Simulation summary

Crystal  Space group  Case  Method  Remark  Electron affinity [eV]  experiment
BaGa2As2  P21/c  (010) surface, 15.2 Å film  PBE  -  3.56  -
rhombohedral Sb<sub>2</sub>Se<sub>2</sub>Te  R3m  freestanding sheet, 2-layer-thick film  PBE+D3(BJ)  doubtful  5.04  -
α-quartz SiO<sub>2</sub>  -  (0001)-oriented surface, t<sub>film</sub> = 5.5 Å  RPBE  -  4.51  SiO2 (amorphous): electron affinity = 0.9 eV (298 K)
trigonal lithium tin nitride (Li<sub>2</sub>SnN<sub>2</sub>)  P-3m1  (11-20)-oriented surface, t<sub>film</sub> = 9.8 Å  PBE+D3(BJ)  -  3.51  -
B<sub>6</sub>C<sub>3</sub>SeS<sub>2</sub>  -  neutral selenium-on-sulfur antisite defect in a sheet, 36-site supercell  vdW-DF2  doubtful  3.39  -
GaAlTe2  P3m1  sheet, 2 layers  PBE+D3  -  3.86  -
monoclinic calcium aluminum carbide (CaAl<sub>2</sub>C<sub>2</sub>)  P2/m  (110)-oriented surface, t<sub>film</sub> = 5.0 Å  PBE  -  3.17  -
trigonal cadmium magnesium zinc oxide (Cd<sub>3</sub>MgZn<sub>2</sub>O<sub>6</sub>)  P31m  (10-10)-oriented surface, t<sub>film</sub> = 10.1 Å  r2SCAN  -  4.62  -
ZnSiN2  R3m  (11-20) surface, 6.1 Å film  HSE06@PBE  -  3.93  -
wurtzite InSb  P6<sub>3</sub>mc  (10-10)-oriented surface, t<sub>film</sub> = 8.0 Å  HSE06  -  3.68  InSb (F-43m): electron affinity = 4.57 eV
KNaGeF6  F-43m  (110) surface, 5.9 Å film  revPBE+D3(BJ)  -  2.68  -
monoclinic ordered In<sub>0.5</sub>Ga<sub>0.25</sub>Al<sub>0.25</sub>N  Cm  (010)-oriented surface, t<sub>film</sub> = 6.7 Å  HSE06@PBE  -  4.27  -
orthorhombic Sn<sub>3</sub>GeSi<sub>2</sub>  Imm2  (010)-oriented surface, 6.5 Å thick hydrogen-passivated film  revPBE  -  3.73  -
SnPtSe<sub>3</sub>S  -  freestanding sheet  PBE  -  4.60  -
monoclinic cesium silver sulfide (CsAg<sub>3</sub>S<sub>2</sub>)  C2/m  (100)-oriented surface, t<sub>film</sub> = 21.9 Å  PBEsol  -  3.62  -
monoclinic BaSeO<sub>3</sub>  P2<sub>1</sub>/m  (010)-oriented surface, t<sub>film</sub> = 8.5 Å  PBEsol  -  2.48  -
rhombohedral BN  -  freestanding sheet, 2-layer-thick film  LDA  doubtful  1.66  BN (cubic, F-43m): electron affinity = -0.3 eV
sellaite (MgF<sub>2</sub>)  -  (101)-oriented surface, t<sub>film</sub> = 10.3 Å  PBEsol  -  2.20  -
monoclinic magnesium zinc oxide (Mg<sub>5</sub>ZnO<sub>6</sub>)  C2/m  (100)-oriented surface, t<sub>film</sub> = 6.3 Å  vdW-DF2  -  2.00  -
trigonal calcium aluminum arsenide (CaAlAs)  P3m1  (11-20)-oriented surface, t<sub>film</sub> = 4.0 Å  LDA  -  3.02  -
monoclinic AuAsP<sub>2</sub>Se<sub>7</sub>  C2  freestanding sheet, 2-layer-thick film  PBE+D3(BJ)  doubtful  4.23  -
cubic copper oxide (Cu<sub>2</sub>O)  Pn-3m  (111)-oriented surface, t<sub>film</sub> = 9.8 Å  r2SCAN  -  4.07  Cu2O (cuprite, Pn-3m): electron affinity = 3.1 eV (300 K, approximate value)
beta-Si<sub>3</sub>N<sub>4</sub>  P6<sub>3</sub>/m  (0001)-oriented surface, t<sub>film</sub> = 7.3 Å  r2SCAN  -  3.70  Si3N4 (amorphous): electron affinity = 2.1 eV
rhombohedral Zn<sub>2</sub>PBr  R3m  freestanding sheet, 4-layer-thick film  HSEsol  doubtful  4.14  -
CdZnCl4  C2/m  sheet, 2 layers  PBE+D3(BJ)  -  3.93  -
orthorhombic tin silicide (SnSi<sub>2</sub>)  Imma  (110)-oriented surface, 9.7 Å thick hydrogen-passivated film  rev-vdW-DF2  -  3.53  -
rhombohedral ordered Mg<sub>0.5</sub>Zn<sub>0.5</sub>Se  R3m  (11-20)-oriented surface, t<sub>film</sub> = 8.1 Å  LDA  -  3.88  -
PbSn4SeTe4  I4mm  (100) surface, 4.5 Å film  PBE  -  3.72  -
MgS  -  (001) film, about 10 Å thick, with Zn for the outermost Mg  PBEsol  -  5.35  -
BiSbSeTe2  R3m  sheet, 2 layers  PBE0@PBE  doubtful  4.07  -
tetragonal ordered In<sub>0.8</sub>Ga<sub>0.2</sub>Bi  I-4m2  (100)-oriented surface, t<sub>film</sub> = 9.6 Å  PBE  -  4.04  -
α-LiGaO<sub>2</sub>  -  (11-20)-oriented surface, t<sub>film</sub> = 4.3 Å  PBE  -  3.34  -